Computed values

r2SCAN meta-GGA gives the recoil ejection of O from the surface of chlorinated monoclinic HfO2(-111), with 2.3 terminal Cl and 6.9 bridging Cl per nm² (kick 50° from the outward normal at a random open azimuth to the O atom, which has 3 O-Hf bonds to the surface and lies 2.20 Å below the highest atom, 1.31 nm² cell at 0 K) a mean length of its O-Hf bonds to the surface (before the kick) of 2.03 Å, a Bader charge of the kicked O (before the kick) of -1.25 e and a mean Bader charge of the Hf bonded to it (before the kick) of 2.57 e.